We ran LAK ΔSCF on r2SCAN geometries on a Ga atom (with a share of the trapped electrons; neighbours O at 1.89, 1.90 and 1.99 Å; nearest metal Zn at 2.58 Å; 1.32 Å from the defect) at an O vacancy (charge 0; the missing O was bonded to 2 Ga and 1 Zn; nearest metals Ga at 1.3 Å, Zn at 1.9 Å, Ga at 2.5 Å, Ga at 3.1 Å and Zn at 3.4 Å) in amorphous InGaZnO4 (remark: not checked against measurements; a learned potential made the glass) and found that its XPS chemical shift ΔEb of the Ga 2p level relative to its mean in the defect-free film is -0.94 eV.
When a Ta dopant on a Ga site in GaN (charge +2, atom: Ga with 4 N at 1.92 to 2.03 Å, 3.3 Å from the defect) is calculated with HSE06 ΔSCF on r2SCAN geometries (remark: such values missed their lab check, which had only other elements), the change in gallium 2p binding energy from its perfect-crystal value is 0.96 eV.
When a Ga atom (neighbours O at 1.86, 1.87, 1.92 and 1.96 Å; nearest metal Ga at 2.87 Å; 2.26 Å from the defect) at an O vacancy (charge +2; the missing O was bonded to 1 In and 2 Ga; nearest metals Ga at 2.3 Å, In at 2.3 Å, Ga at 2.8 Å, Ga at 3.2 Å and Ga at 3.2 Å) in amorphous indium gallium zinc oxide with an atomic ratio of In:Ga:Zn = 1:3:2 is calculated with r2SCAN ΔSCF (remark: not checked against measurements; a learned potential made the glass; without the cell's charged background, about 0.2 eV higher per unit of positive charge), the XPS chemical shift ΔEb of the Ga 2p level relative to its mean in the defect-free film is 0.84 eV.
We ran LAK ΔSCF on r2SCAN geometries on a metal with a share of the trapped electrons at an O vacancy (charge 0) in amorphous indium gallium zinc oxide with an atomic ratio of In:Ga:Zn = 5:1:3 (remark: not checked against measurements; a learned potential made the glass) and found that its avg. ΔBE(Ga 2p) (4 Ga sites, vs. mean Ga BE of the defect-free film) is -0.29 eV, its lowest Ga 2p binding energy shift among 4 Ga sites with respect to the Ga average in the defect-free film is -0.78 eV, its Ga 2p chemical shift with respect to the average Ga 2p binding energy in the defect-free film, highest of 4 sites where that atom is gallium is 0.02 eV and its 1σ spread of the Ga 2p core-level binding-energy shift over 4 sites where that atom is Ga is 0.38 eV.
When a Ga atom (neighbours O at 1.80, 1.85, 1.85 and 1.93 Å; nearest metal In at 2.92 Å; 2.48 Å from the defect) at an O vacancy (charge +2; the missing O was bonded to 1 In and 2 Ga; nearest metals Ga at 2.1 Å, In at 2.4 Å, Ga at 2.5 Å, Ga at 3.2 Å and Ga at 3.4 Å) in amorphous In-Ga-Zn oxide (In:Ga:Zn = 1:2:1) is calculated with HSE06 ΔSCF on r2SCAN geometries (remark: not checked against measurements; a learned potential made the glass; without the cell's charged background, about 0.2 eV higher per unit of positive charge), the XPS chemical shift ΔEb of the Ga 2p level relative to its mean in the defect-free film is 0.49 eV.
We ran r2SCAN ΔSCF on a Mg dopant on a Ga site in beta-Ga₂O₃ (C2/m) (charge -1, on the Ga site with 6 O at 1.94 to 2.07 Å, atom: Ga with 6 O at 1.90 to 2.11 Å, 3.0 Å from the defect) (remark: such values missed their lab check, which had only other elements) and found that its Ga 2p core-level shift relative to the same site in the perfect crystal is -0.49 eV, its Ga 2p core-level shift with respect to the site-averaged pristine bulk value is -0.54 eV, its initial-state component of the gallium 2p XPS chemical shift, referenced to the same crystallographic site in the defect-free host is -0.50 eV and its final-state contribution to the Ga 2p core-level shift relative to the same site in the perfect crystal is 0.01 eV.
When a Ga atom (with a share of the trapped electrons; neighbours O at 1.80, 1.81 and 1.83 Å; nearest metal Zn at 3.08 Å; 2.48 Å from the defect) at an O vacancy (charge 0; the missing O was bonded to 1 Ga and 3 Zn; nearest metals Zn at 1.4 Å, Zn at 1.6 Å, Zn at 2.0 Å, Ga at 2.5 Å and Zn at 2.9 Å) in amorphous In-Ga-Zn oxide (In:Ga:Zn = 1:3:6) is calculated with r2SCAN ΔSCF (remark: not checked against measurements; a learned potential made the glass), the XPS chemical shift ΔEb of the Ga 2p level relative to its mean in the defect-free film is 0.69 eV.
We ran LAK ΔSCF on r2SCAN geometries on a Ga atom (with a share of the trapped electrons; neighbours O at 1.87, 1.87 and 1.90 Å; nearest metal Ga at 2.58 Å; 1.6 Å from the defect) at an O vacancy (charge 0; the missing O was bonded to 1 In and 2 Ga; nearest metals Ga at 1.6 Å, Ga at 1.9 Å, In at 2.0 Å, Ga at 3.2 Å and In at 3.2 Å) in amorphous In-Ga oxide (In:Ga = 3:1) (remark: not checked against measurements; a learned potential made the glass) and found that its XPS chemical shift ΔEb of the Ga 2p level relative to its mean in the defect-free film is -0.26 eV.
When a Ga atom (bonded to 4 O at 1.79 to 2.09 Å and 1 Cl at 2.52 Å; bonded to the added Cl; 0.5 Å into the amorphous InGa3Zn2O8 from the interface) at an O vacancy with added Cl (charge +1; 0.8 Å into the amorphous InGa3Zn2O8 from the interface) in a stack of a-Al₂O₃/a-InGa₃Zn₂O₈ stack is calculated with HSE06 ΔSCF (remark: atoms' shifts narrowly missed their lab check; one small model of the interface), the XPS binding-energy shift of Ga 2p from the same atom's defect-free value is 0.85 eV.
When a Ga atom (with a share of the trapped electrons; neighbours O at 1.86, 1.93 and 1.96 Å; nearest metal In at 2.70 Å; 1.8 Å from the defect) at an O vacancy (charge 0; the missing O was bonded to 3 In and 1 Ga; nearest metals Ga at 1.8 Å, In at 2.0 Å, In at 2.4 Å, In at 2.5 Å and Ga at 3.5 Å) in amorphous indium gallium zinc oxide with an atomic ratio of In:Ga:Zn = 2:1:2 is calculated with r2SCAN ΔSCF (remark: not checked against measurements; a learned potential made the glass), the XPS chemical shift ΔEb of the Ga 2p level relative to its mean in the defect-free film is -0.23 eV.
When a Ga atom (with a share of the trapped electrons; neighbours O at 1.89, 1.91 and 1.95 Å; nearest metal Ga at 2.48 Å; 3.94 Å from the defect) at interstitial H (charge -1; as a hydroxyl; nearest metals Ga at 2.3 Å, Zn at 2.4 Å, Ga at 2.5 Å, Ga at 2.6 Å and Ga at 2.7 Å) in amorphous GaZnO_x (Ga/Zn = 5/1) is calculated with LAK ΔSCF on r2SCAN geometries (remark: not checked against measurements; a learned potential made the glass; metals trap two of the electrons, and in HSE06 such forms are almost never as stable as charge +1; includes a lasting rearrangement of the glass; without the cell's charged background, about 0.2 eV higher per unit of positive charge), the XPS chemical shift ΔEb of the Ga 2p level relative to its mean in the defect-free film is -0.46 eV.
When a Cl dopant on an As site in GaAs (charge +2, atom: Ga with 3 As at 2.41 Å and 1 Cl at 2.77 Å, 2.8 Å from the defect) is calculated with r2SCAN ΔSCF (remark: such values missed their lab check, which had only other elements; one k-point can split like atoms by about 0.3 eV), the change in gallium 2p binding energy from its perfect-crystal value is 1.01 eV, the initial-state contribution to the Ga 2p core-level shift relative to the perfect crystal is 0.96 eV and the final-state relaxation contribution to the Ga 2p BE shift from the perfect-lattice value is 0.05 eV.
We ran HSE06 ΔSCF on r2SCAN geometries on a random atom in amorphous indium gallium zinc oxide with an atomic ratio of In:Ga:Zn = 2:2:1 (pristine) (remark: not checked against measurements; a learned potential made the glass) and found that its Ga 2p XPS binding-energy shift from the element's mean in the defect-free film (16-site average) is -0.10 eV, its minimum ΔEB(Ga 2p) over 16 sites, referenced to the mean for Ga in the defect-free film is -0.49 eV, its Ga 2p chemical shift with respect to the average Ga 2p binding energy in the defect-free film, highest of 16 sites is 0.27 eV, its 1σ width of the Ga 2p core-level shift (CLS) distribution for 16 sites is 0.18 eV, its Ga 2p core-level shift (CLS) averaged over the 9 sites with 4 O as bonded neighbours and referenced to the mean Ga binding energy in the defect-free film is -0.06 eV and its Ga 2p core-level shift (CLS) averaged over the 7 sites with 5 O as bonded neighbours and referenced to the mean Ga binding energy in the defect-free film is -0.15 eV.